First-principles data

GGA-PBE predicts that HfSiC<sub>2</sub> (R3m, #160) (+2.25% biaxial strain in the (0001) plane, indexed on the ordered cell) has a lattice parameter a of 3.384 Å and a unit-cell edge length c of 16.64 Å.

GGA-PBEsol gives PdNiGe<sub>2</sub> (Pmn2<sub>1</sub>, #31) a lattice parameter a of 3.514 Å, a b lattice parameter of 5.538 Å, a unit-cell edge length c of 5.982 Å, a volumetric mass density of 8.854 g/cm³, a ⟨d<sub>NN</sub>⟩ of 2.406 Å and a smallest interatomic separation of 2.397 Å.

GGA-PBEsol predicts that BaSrZrTiO<sub>6</sub> (I-4, #82) has a lattice parameter a of 5.708 Å and a unit-cell edge length c of 8.123 Å.

GGA-PBE gives Al substituting for Cd (site 4 of 5) in Cd5STe4 (Cm) (1 in 15) a lattice parameter a of 7.948 Å, a b lattice parameter of 4.584 Å, a unit-cell edge length c of 18.89 Å, a mean distance between the dopant and its 4 nearest neighbours of 2.680 Å and a volume change per atom of -0.017 %.